First-principles data

According to DFT (r2SCAN), an O vacancy with added N near the interface of amorphous SiO2 on amorphous InGaZnO4 (3.3 Å into the amorphous InGaZnO4 from interface 1) (remark: one site in one model; a metastable level in HSE06; the glass itself may hold the carrier; the same calculation in HSE06 missed its lab check) has a Fermi level above the amorphous InGaZnO$_4$ VBM at which charge states 0 and -1 have equal formation energy of 1.04 eV.

At the DFT (r2SCAN) level, O vacancy near the amorphous Al$_2$O$_3$/amorphous InGaZnO$_4$ interface (5.1 Å into the amorphous Al2O3 from interface 2) (remark: one site in one model; one charge is only metastable; includes a wider rearrangement of the stack; a lower structure may be missing; the same calculation in HSE06 missed its lab check) shows a Fermi level above the amorphous InGaZnO$_4$ VBM at which charge states +2 and +1 have equal formation energy of 4.04 eV and a Fermi level above the amorphous InGaZnO$_4$ VBM at which charge states +2 and 0 have equal formation energy of 3.17 eV.

According to DFT (r2SCAN), interstitial O atom in the vicinity of the a-HfO$_2$/a-InGaZnO$_4$ interface (3.9 Å into the amorphous HfO2 from interface 1, bonded to 3 Hf + 1 O at charge +2, bonded to 3 Hf at charge -2) (remark: one site in one model; a metastable level in HSE06; the glass itself may hold the carrier; not converged with the cell's size; the same calculation in HSE06 missed its lab check) has a Fermi level above the amorphous InGaZnO$_4$ VBM at which charge states +1 and 0 have equal formation energy of 0.92 eV.